Simulation summary

Calculations on fluorinated MgO(111) with 13.1 bridging fluorine atoms per nm², after uptake of 1.1 HF per nm² (cell area 0.92 nm²) with r2SCAN+rVV10 (remark: from a provisional projection) yield a mean H-F ICOHP for added H bonded to 1 F of -9.52 eV and a mean H-F bond order (ICOBI) for added H bonded to 1 F of 0.69.